{"formula": "thermal ALD of Cu on Cu(111) from Cu(P(CH3)3)Cp, then HCHO", "case": "doses: 10 Pa for 2 s then 100 Pa for 10 s, with 5 s purges", "xc": "a mean-field microkinetic model on rev-vdW-DF2 (worse than guessing on published processes)", "remark": "this model missed its lab check; the precursor already loosens a ligand as it lands; the model has no sink for the precursor's carbon, so any that stays limits growth; no growth of Cu, with solid C favoured; that may be false, as this functional puts deposition too far uphill; not yet steady", "net growth per cycle of copper at a deposition temperature of 400 °C [atoms/nm²]": 0.097}